According to PBEsol, monoclinic RbNaCuAs (P21/m) has a mean Na–neighbor distance (8 nearest neighbors) of 3.145 Å.